First-principles data

formula  system  functional  remark  result
rutile TiO2/GeO2 (110) superlattice  2 and 1 cation planes in turn, stress-free, space group Cmmm, the ideal rutile cell's axes a ≤ b  r2SCAN+rVV10  this method missed its lab check; undoped rutile TiO2 comes out much too soft  soft-mode frequency along a 91 cm-1; soft-mode frequency along b 91 cm-1; soft-mode frequency along c 82 cm-1; soft-mode share of the ionic permittivity along a 0.12; soft-mode share of the ionic permittivity along b 0.12; soft-mode share of the ionic permittivity along c 0.59
gas-phase dissociation InHMe⁻ → InH⁻ + CH3  -  ωB97M-V//ωB97X-D3(BJ)  not checked against measurements  dissociation energy at 0 K 2.15 eV
Ge dangling bond back-bonded to three Si atoms near the SiO2/relaxed Si0.75Ge0.25(001) interface  0.5 Å into the Si0.75Ge0.25 from interface 2, total charge +1, reaction: Ge-H + H in a bond of the channel → bare Ge + H2  hybrid DFT (HSE06)  one path at one site in one model; this method missed its lab check  reverse barrier 0.78 eV
the reaction CH2CHCHCH2O* → CH2CHCHCHO* + H* on Rh(211)  -  rev-vdW-DF2  this method missed its lab check  activation barrier from the adsorbed reactant 0.40 eV